Computed values

Bi$_{2}$GeTe$_{4}$ (space group R-3m) by r²SCAN+rVV10 -> Bi 6s PDOS per atom integrated over occupied states 2.0, normalized first moment of the occupied Bi 6s projected density of states about the VBM -10.93 eV, Bi 6p PDOS per atom integrated over occupied states 2.6, Ge 4s PDOS per atom integrated over occupied states 1.9, normalized first moment of the occupied Ge 4s projected density of states about the VBM -7.18 eV, Ge 4p PDOS per atom integrated over occupied states 2.1